DFT results

With SevenNet-0 (machine-learned potential), we obtain for a neutral barium vacancy defect (Vac_Ba) (12-fold site) in Ba3SnO [Imma, orthorhombic] (30-atom cell, chemical potentials of the pure elements) an energy of formation of 1.05 eV. With PBEsol+SOC, we obtain for a neutral nitrogen vacancy defect (Vac_N) in K2NaCoN6O12 [Fm-3, cubic] (44-site supercell) a calculated largest gap near EF of 1.064 eV and a calculated energy of the lowest unoccupied state relative to the highest occupied state of 1.064 eV.